| compound | symmetry | system | method | remark | result | experimental value |
|---|---|---|---|---|---|---|
| the reaction MoO2F2* → MoO2F* + F* on Mo(321) | - | - | RPBE//rev-vdW-DF2 | it probably has a faster way to split | energy barrier for the surface reaction from the adsorbed initial state 0.20 eV; E_TS − E(gas-phase reactant) -3.17 eV | - |
| low-density a-InGaZnO4 (ρ = 4.75 g/cm³) | - | O atom (bonded to 1 In and 2 Ga; 3.34 Å from the defect) at an O vacancy (charge 0; the missing O was bonded to 1 In, 1 Ga and 2 Zn; nearest metals Zn at 2.1 Å, Ga at 2.2 Å, In at 2.3 Å, Zn at 2.4 Å and Zn at 3.0 Å) | LAK on r2SCAN geometries | such values missed their lab check; a learned potential made the glass | oxygen-17 quadrupolar coupling C_Q 5.78 MHz | - |
| La-doped HfO2/SiO2 on Si(001) | - | Si dangling bond (backed by three Si) (charge +1; 0.9 Å into the Si from the Si/SiO2 interface at the channel's lower face; nearest its centre are Si at 0.0 Å, Si at 2.3 Å and Si at 2.3 Å) in a stack | PBEsol on HSE06 geometries | atoms' shifts narrowly missed their lab check; one small model of the interface | defect-induced initial-state O 1s CLS of a single atom at 3.9 Å from the centre of the defect 0.23 eV; defect-induced ΔE_B(Si 2p) (initial state, one atom 3.9 Å from the defect center, lower of 2 distinct values there) 0.11 eV; initial-state Si 2p BE shift due to the defect for the atom with the higher of 2 distinct values 3.9 Å from its center 0.31 eV; defect-induced ΔE_B(O 1s) (initial state, one atom 4.0 Å from the defect center, lower of 2 distinct values there) 0.13 eV; initial-state O 1s BE shift due to the defect for the atom with the higher of 2 distinct values 4.0 Å from its center 0.31 eV | - |
| non-crystalline Ga-Zn oxide of metal composition Ga:Zn = 1:2 | - | Zn atom (bonded to 5 O; 3.81 Å from the defect) at interstitial H (charge -1; as a hydroxyl; nearest metals Zn at 2.4 Å, Ga at 2.5 Å, Zn at 2.5 Å, Zn at 2.5 Å and Ga at 3.0 Å) | DFT (r2SCAN) | such values missed their lab check; a learned potential made the glass; metals trap two of the electrons, and in HSE06 such forms are almost never as stable as charge +1 | nuclear quadrupole coupling constant C_Q of ⁶⁷Zn 13.3 MHz; electric-field-gradient (EFG) asymmetry η 0.65 | - |
| cubic NiAl (nickel monoaluminide) | Pm-3m | Ti diffusing by the vacancy mechanism, on Al's site, paired with a vacancy of Al | DFT (r2SCAN) | not checked against measurements; an upper bound; activation energies built on it missed their lab check | migration barrier in all three dimensions 2.08 eV; highest saddle-point energy for solute jumps, relative to the most stable solute–vacancy pair 1.84 eV | - |
| interstitial N in a stack of monoclinic HfO2(010) sandwiched between Mo(110) electrodes | - | 1.4 Å from the electrode's outer plane at interface 1, 9.4×10¹³ per cm² | DFT (PBEsol) | one site in one model; only its sign was checked against measurements | change in the barrier to electrons at the gate electrode (positive when the effective work function goes up) 0.08 eV | - |
| Sc2Os5B4 | Pbam | r2SCAN structure, axes c < a < b | DFT (r2SCAN) | - | average Fermi velocity 2.86 ×10⁵ m/s | - |
| clean RuAl(110) surface | - | surface Al atom (bonded to 6 Ru and 4 Al, and to Ta of the adsorbate; level with the adsorbate-free surface's top heavy atom) beside intact adsorbed TaF5, coverage 1.00 per nm² | PBEsol ΔSCF on r2SCAN+rVV10 geometries | its lab check passed, but had no case like this | Al 2p3/2 core-level shift with respect to the substrate line 0.22 eV | - |
| Ge(100)-(2×1), with one H on each dimer atom | - | reaction Ge-H* + SiH3(NiPr2) → Ge-SiH3* + HNiPr2 (ligand exchange on a hydrogen-ended surface), 1.28 nm² cell | HSE06-D3(BJ)//r2SCAN+rVV10 | not checked against measurements | activation barrier relative to the adsorbed state 0.50 eV; ΔE‡ measured from the infinitely separated reactants -0.10 eV; activation energy of the reverse reaction starting from the adsorbed products 0.53 eV; overall energy barrier including desorption (largest rise from any state to a later one) 0.52 eV | - |
| CH2NC on Si-terminated CoSi2(111) | - | - | rev-vdW-DF2 | this method missed its lab check | ΔE_f (vs. CH4(g), NH3(g), H2(g)) 3.47 eV | - |
| wurtzite AlN alloyed with Si at 4.17% of the metal sites and C at 4.17% of the non-metal sites | - | stress-free, one quasi-random Al46Si2C2N46 cell | DFT-LDA | the same calculation in r2SCAN+rVV10 missed its lab check | kt² 7.9 % | - |
| cubic Ta (tantalum metal) | Im-3m | (110)-oriented surface, unreconstructed | r2SCAN+rVV10 on rescaled PBEsol geometries | not checked against measurements | work function φ 4.96 eV | work function = 4.8 eV (bcc, single crystal, (110) face, thermionic emission) |
| CH3Br* dissociation to CH3* + Br* over ε-TaN(10-11) with N termination | - | - | RPBE//rev-vdW-DF2 | - | energy barrier for the surface reaction from the adsorbed initial state 0.15 eV; E_TS − E(gas-phase reactant) -0.43 eV | - |
| bare Si(100), with buckled dimers (p(2×2)) | - | C atom (bonded to H, 2 C and Zr; one of 5 alike) of intact adsorbed ZrCp(NMe2)3, coverage 0.85 per nm² | HSE06 ΔSCF on r2SCAN+rVV10 geometries | its lab check passed, but had no case like this; partly dissociated, with a bond stretched by over 18%; less sure, as electrons probably drifted into a level that the hole pulls down | binding energy E_b of the carbon 1s level with respect to the vacuum level of the surface without adsorbates (calibrated to one measured line) 290.40 eV | - |
| O vacancy with added 2 F near the interface of Al2O3 on Al0.25Ga0.75N(0001) | - | 1.1 Å into the amorphous Al2O3 from interface 2, the N face, (000-1), of Al0.25Ga0.75N against Al2O3 | HISS | one site in one model; the defect moves or rebonds away from this site; not checked against measurements | ΔE(passivation) with F2 molecules as the source or sink of atoms, for ε_F at midgap in Al0.25Ga0.75N (negative values exothermic) -9.51 eV; passivation reaction energy (negative if exothermic) from 2 HF, releasing H2 (Fermi level at mid-gap of Al0.25Ga0.75N) -3.43 eV | - |
| polar orthorhombic (Pca21) Hf0.5Zr0.5O2 with Ce on 6.25% of the cation sites | - | (111) film at +2% biaxial strain, one quasi-random Hf15Zr15Ce2O64 cell, uniform polarization reversal through the tetragonal structure | DFT-LDA | not checked against measurements; the tetragonal structure is distorted | polarisation switching barrier 33.6 meV per formula unit; ΔE(reversed − initial), same dopant site occupancy -4.8 meV per formula unit; spontaneous polarization P_s (half the switched charge along c) 48.6 μC cm⁻² | - |